compound, symmetry, system, functional, remark, result
ordered W0.5Mo0.5O3, "Pmn21, orthorhombic", -, rVV10, -, direction-averaged hole mass m_h (harmonic mean) 1.851 m0; G_VRH 48.49 GPa; Hill-averaged Young's modulus 116.4 GPa
WMo2S3Te3, -, freestanding sheet, PBEsol, doubtful, electron affinity χ 4.84 eV
Al4ZnPt, -, "slab cut parallel to the (100) plane, about 9 Å thick, with In for the outermost Al", PBE, -, DOS within ~0.2 eV of E_F 0.480 states/eV per atom
Zn2MgTe3(11-20) surface, "P3m1, trigonal", 8.7 Å film, PBE, -, electron affinity χ 3.30 eV
ordered Mg0.5Cd0.5ZnSnO4, "C2/m, monoclinic", -, PBEsol, -, "density 6.243 g cm⁻³; average distance from each atom to its closest neighbor 2.021 Å; unit cell dimension a 10.69 Å; unit-cell parameter b 6.213 Å; length of lattice vector c 6.212 Å; ∠(a, c) of the conventional cell 125.3 deg"
BaZrAl4Si4, P2/m, -, MACE-MPA-0 (machine-learned potential), -, bulk modulus 71 GPa
Ni2BaAs2(001) surface, "C2/m, monoclinic", 11.9 Å film, PET-OMat-S (machine-learned potential), -, surface formation energy 0.50 J m⁻²
Ga2CO, P3m1, "(11-20) surface, 8.3 Å film", BLYP, -, E_vac − E_F 4.67 eV
AuIn4, Ccce, "(001) surface, 12.8 Å film", MACE-MPA-0 (machine-learned potential), -, surface formation energy 0.51 J m⁻²
sulvanite-type NbCu3S4, -, "neutral Nb antisite on the Cu site, 32-atom cell, from the pure elements", PBEsol, -, ΔE_f 1.27 eV
NiRu(100) surface, "C2/m, monoclinic", 12.5 Å film, LDA, -, surface formation energy 2.84 J m⁻²
CrMoSi2(001) surface, "P21, monoclinic", 14.1 Å film, r²SCAN, -, average distance from each atom to its closest neighbor 2.380 Å; separation of the film's two opposite outermost atomic planes 12.41 Å; shortest interatomic distance d_min 2.317 Å